First-principles data

- 4H-SiC (space group P63mc), Se on C's site, 4H polytype, hexagonal (h) C site, neutral, 1e20 defects/cm³: r2SCAN + T-matrix and Boltzmann transport (remark: this method missed its lab check) average inverse relaxation time for phonon-defect scattering at 2 THz 0.64 ns⁻¹, average inverse relaxation time for phonon-defect scattering at 3 THz 4.7 ns⁻¹, average inverse relaxation time for phonon-defect scattering at 4 THz 32 ns⁻¹, average inverse relaxation time for phonon-defect scattering at 6 THz 300 ns⁻¹, average inverse relaxation time for phonon-defect scattering at 8 THz 120 ns⁻¹, average inverse relaxation time for phonon-defect scattering at 12 THz 120 ns⁻¹
- beta-Ga₂O₃, C_O, three-coordinate oxygen site bonded to two tetrahedral gallium atoms, charge-neutral, carbon displaced from the site on relaxation, 1 × 10²⁰ defects per cm³: PBEsol (partly with r2SCAN force constants) + T-matrix and Boltzmann transport (remark: the same calculation in r2SCAN missed its lab check) average inverse relaxation time for phonon-defect scattering at 1.5 THz 1.3 ns⁻¹, average inverse relaxation time for phonon-defect scattering at 2 THz 7.1 ns⁻¹, average inverse relaxation time for phonon-defect scattering at 3 THz 21 ns⁻¹, average inverse relaxation time for phonon-defect scattering at 4 THz 73 ns⁻¹, average inverse relaxation time for phonon-defect scattering at 6 THz 90 ns⁻¹
- diamond (C), Pd_C, +2 charge state, 1 × 10²⁰ defects per cm³, excluding phonon scattering by free carriers: PBEsol (partly with r2SCAN force constants) + T-matrix and Boltzmann transport (remark: the same calculation in r2SCAN missed its lab check on dopants that give free carriers; from a small supercell, whose images affect the defect strongly) average inverse relaxation time for phonon-defect scattering at 4 THz 13 ns⁻¹, average inverse relaxation time for phonon-defect scattering at 6 THz 770 ns⁻¹, average inverse relaxation time for phonon-defect scattering at 8 THz 50 ns⁻¹, average inverse relaxation time for phonon-defect scattering at 12 THz 40 ns⁻¹, average inverse relaxation time for phonon-defect scattering at 16 THz 100 ns⁻¹, average inverse relaxation time for phonon-defect scattering at 24 THz 110 ns⁻¹
- ZnInGaO₄ (space group No. 160), La_Ga, ordered model, charge q = 0, n_def = 1×10²⁰ cm⁻³: HSE06 (partly with r2SCAN force constants) + T-matrix and Boltzmann transport (remark: the same calculation in r2SCAN missed its lab check; the real, disordered material conducts heat much less well) average inverse relaxation time for phonon-defect scattering at 0.5 THz 0.018 ns⁻¹, average inverse relaxation time for phonon-defect scattering at 1 THz 0.42 ns⁻¹, average inverse relaxation time for phonon-defect scattering at 1.5 THz 4.8 ns⁻¹, average inverse relaxation time for phonon-defect scattering at 2 THz 130 ns⁻¹, average inverse relaxation time for phonon-defect scattering at 3 THz 62 ns⁻¹, average inverse relaxation time for phonon-defect scattering at 4 THz 42 ns⁻¹
- wurtzite ZnO, P_O, -1 charge state, 1 × 10²⁰ defects per cm³, excluding phonon scattering by free carriers: PBEsol (partly with r2SCAN force constants) + T-matrix and Boltzmann transport (remark: the same calculation in r2SCAN missed its lab check on dopants that give free carriers; the defect's scattering is probably a little low; the change in the bonds probably reaches beyond the atoms calculated; the longest shear waves are probably too slow) average inverse relaxation time for phonon-defect scattering at 0.5 THz 0.045 ns⁻¹, average inverse relaxation time for phonon-defect scattering at 1 THz 0.79 ns⁻¹